Task: estimate the DFT-HSE06 result for Al on Si's site next to interstitial Cu in α-quartz SiO2 (space group P3221) (charge -1, spin 1/2, about C2 symmetry, nucleus: Si with 4 O at 1.65 to 1.72 Å and 1 Cu at 2.30 Å, 2.3 Å from the atom with the most spin) (remark: this charge is never the stable one; the isotropic part lacks core polarization).
Answer: A$_{iso}$(²⁹Si) -335 MHz and A$_{dip}$(²⁹Si) (A∥ = A$_{iso}$ + 2A_dip) -22.5 MHz